hybrid DFT (HSE06) gives a Rh interstitial in hexagonal gallium mononitride (charge 0, spin 1/2, about C1 symmetry, nucleus: Ga with 4 N at 1.85 to 1.95 Å, 3.52 Å from the atom with the most spin) (remark: the isotropic part lacks core polarization) a smallest-magnitude principal value of the ⁶⁹Ga hyperfine tensor of 45.8 MHz, a middle principal value of A(⁶⁹Ga) by magnitude of 47.0 MHz and a largest-magnitude principal value of the ⁶⁹Ga hyperfine tensor of 65.3 MHz.